Computed values

A surface In atom (bonded to 3 P, and to N of the adsorbate; 0.4 Å below the adsorbate-free surface's top heavy atom; one of 2 alike) beside intact adsorbed Hf(NMe2)4 on bare InP(110) (coverage 0.68 per nm²) was studied in r2SCAN ΔSCF on r2SCAN+rVV10 geometries (remark: its lab check passed, but had no case like this; its calibration, in a metal, may not carry over), where its In 3d5/2 BE (vs. E_vac of the adsorbate-free surface, one-point calibration to experiment) equals 449.15 eV.